DFT results

Al2Cu3Ni3 in #115, biaxially strained by -1.5% in the (110) plane / EAM (force field) / energy relative to the unstrained cell: 2.088 meV/atom / mean in-plane stress, positive in tension: -1.802 GPa